Simulation summary

| Crystal | Symmetry | Theory | Remark | Highest zone-center phonon [cm⁻¹] |
|---|---|---|---|---|
| Al3AsSe3 | Cm, no. 8 | HSE06+D3 | without LO-TO splitting | 450 |
| HfSnO4 | Cmmm, no. 65 | DFT (r2SCAN) | without LO-TO splitting | 778 |